Calculated properties

* FeGaO6Sb2 (No. 146): DFT (PBE) total magnetic moment per atom 0.50 μB per atom
* O4TaTi (No. 166): DFT (PBEsol) total magnetic moment per atom 0.16 μB per atom
* Ni2O5SrY (No. 123): PBE+U total magnetic moment per atom 0.33 μB per atom
* B4Mn (No. 71), (110)-layered antiferromagnetic order: DFT (PBE) total magnetic moment per atom 0.00 μB per atom
* L12 FeNi3 (No. 221), under an applied pressure of 2.5 GPa: WC total magnetic moment per atom 1.19 μB per atom; vs measured: FeNi3 (Cu3Au type, Pm-3m) at ambient pressure: saturation moment per atom 1.2 μB (0 K, ordered state)
* LiAgV2O6 (C2/c): DFT (r2SCAN) total magnetic moment per atom 0.00 μB per atom
* Co2GePd2Si (No. 187), in the Pd2Ir2GeSi lattice: DFT (PBE) total magnetic moment per atom 0.44 μB per atom
* Co4Fe2InSb (No. 166): DFT (PBE) total magnetic moment per atom 1.42 μB per atom
* AsEr (No. 225): DFT (PBE) total magnetic moment per atom 1.39 μB per atom
* SeTeV (No. 164): DFT (LDA) total magnetic moment per atom 0.28 μB per atom
* Co2PdPt (No. 47), (001)-layered antiferromagnetic order: DFT (PBE) total magnetic moment per atom 0.00 μB per atom
* Ni, uniaxial strain ε = -0.75% along [110]: DFT (PBEsol) total magnetic moment per atom 0.66 μB per atom; vs measured: unstrained Ni (Fm-3m): saturation moment per atom 0.6 μB (bulk)
* CrO4V (No. 113): DFT (PBE) total magnetic moment per atom 0.50 μB per atom
* NiSb9Ta5 (No. 85): DFT (PBE) total magnetic moment per atom 0.00 μB per atom
* AlBi2FeO6 (No. 123), under an applied pressure of 3 GPa: optB88-vdW (remark: doubtful) total magnetic moment per atom 0.15 μB per atom
* Co3FeNi3Pd (No. 115), uniaxial strain ε = +2.4% along [001]: DFT (PBEsol) total magnetic moment per atom 1.22 μB per atom